First-principles data

lithium gallium selenide (LiGaSe2) (P-4m2) | DFT (PBEsol) | G_H 16.71 GPa | Young's modulus (Voigt–Reuss–Hill average) 44.19 GPa | single-crystal elastic constant C11 90.02 GPa | single-crystal elastic constant C12 13.20 GPa | single-crystal elastic constant C13 28.64 GPa
Ba2ZnO2BrCl (Cm) | DFT (PBEsol) | G_H 17.75 GPa | Young's modulus (Voigt–Reuss–Hill average) 46.29 GPa | frequency of the highest optical mode at Γ in the computed cell 691.3 cm^-1 | E_mix (ref. Ba2ZnO2Cl2 and Ba2ZnO2Br2, both C2/m) 3.860 meV per atom | Poisson's ratio ν_H in the Hill approximation 0.304 | longitudinal sound velocity v_l (polycrystalline) 3.564 km/s